Simulation summary

When TiSTe [I212121] is calculated with DFT (PBEsol), the enthalpy of formation is -0.66 eV per atom.